DFT results

| crystal | case | method | remark | calculated mean energy of the lowest impurity band in the gap (above the valence band edge) [eV] | calculated bottom of the lowest impurity band in the gap (above the valence band edge) [eV] | calculated top of the lowest impurity band in the gap (above the valence band edge) [eV] | filling of the lowest impurity band in the gap [%] | share on Zr of the lowest impurity band in the gap [%] | share on Zr's neighbors of the lowest impurity band in the gap [%] |
|---|---|---|---|---|---|---|---|---|---|
| Zr-doped MgZnO2 (Pmc2₁), 12.5% Zr_Mg, 2.6×10²¹ cm⁻³ | ordered alloy, periodic neutral dopants, undoped r2SCAN lattice, site symmetry m, no SOC | TASK on r2SCAN geometries | not checked against measurements; the host is distorted throughout the cell; another form is close in energy, and other methods may prefer it | 0.13 | 0.06 | 0.19 | 100 | 0.0 | 3 |